First-principles data

r²SCAN+U run on strontium lanthanum cobalt oxide (SrLaCoO4) [P-1] finished: formation energy = -2.73 eV atom⁻¹
r2SCAN run on β-TiFeH [Pmma] finished: formation energy = -0.26 eV atom⁻¹
r2SCAN run on magnesium copper arsenide (MgCuAs) [P4/nmm] finished: formation energy = -0.43 eV atom⁻¹
r²SCAN+rVV10 run on mercury hafnium chloride (HgHfCl6) [R-3] finished: formation energy = -1.65 eV atom⁻¹
PBE run on thulium iridium boride (TmIr3B2) [P6/mmm] finished: formation energy = -0.68 eV atom⁻¹
PBE run on copper(II) sulfide (CuS) [Pmmn] finished: formation energy = 0.05 eV atom⁻¹; vs observed: CuS (P63/mmc): formation enthalpy -53.1 kJ/mol (298 K)
r²SCAN+U run on lithium nickel fluoride (Li3Ni4F18) [R3] finished: formation energy = -1.99 eV atom⁻¹
PBE run on Ti3Co4Si4 [Immm] finished: formation energy = -0.74 eV atom⁻¹